Simulation summary

formula & symmetry & case & functional & remark & highest-frequency Γ mode without LO–TO splitting [1/cm] \\
\hline
ScNb$_3$Zr$_2$ intermetallic & P-62m & - & DFT-PBEsol & without LO-TO splitting & 242 \\
BiCuGe & P3m1 & - & DFT-PBEsol & without LO-TO splitting & 217 \\
TiSnS$_4$ (titanium tin sulfide) & P3m1 & biaxially strained by -1% in the (0001) plane & rVV10 & without LO-TO splitting & 357 \\
ZrAl3-type InPd$_3$ & I4/mmm & +2% equibiaxial strain in (100), other strain components zero & DFT-PBEsol & without LO-TO splitting & 188 \\
ClCs$_2$F$_3$Pd & Amm2 & - & DFT-HSE06 & without LO-TO splitting & 502 \\
Li$_4$HgN$_2$ (lithium mercury nitride) & R-3m & - & SevenNet-0 (machine-learned potential) & without LO-TO splitting & 636 \\
Sb$_3$Se$_2$ & I4/mmm & - & rVV10 & without LO-TO splitting & 112 \\
BaInN (barium indium nitride) & P4/nmm & - & PET-MAD-S 1.6 (machine-learned potential) & without LO-TO splitting & 576 \\
BiMg$_2$P$_3$Si$_2$ & C2 & - & DFT-PBEsol & without LO-TO splitting & 466 \\
CoIr$_3$Sb$_4$Te$_4$ & R3 & - & DFT-r2SCAN & without LO-TO splitting & 235 \\
Rb$_2$Na$_2$HfS$_4$ (rubidium sodium hafnium sulfide) & C222 & - & DFT-HSE06 & without LO-TO splitting & 377 \\
PdC2 & Pa-3 & - & SevenNet-l3i5 (machine-learned potential) & without LO-TO splitting & 1516 \\
Sr$_3$Bi$_2$ intermetallic & R-3 & - & PET-OMat-S (machine-learned potential) & without LO-TO splitting & 131 \\
SrIn2Se4 & I422 & - & DFT-r2SCAN & without LO-TO splitting & 244 \\
CMgN$_2$ & R-3m & uniaxially strained by +3% along [0001] & DFT-r2SCAN & without LO-TO splitting & 2146 \\
Sb3Ga2PAs4 & Imm2 & - & DFT-PBEsol & without LO-TO splitting & 324 \\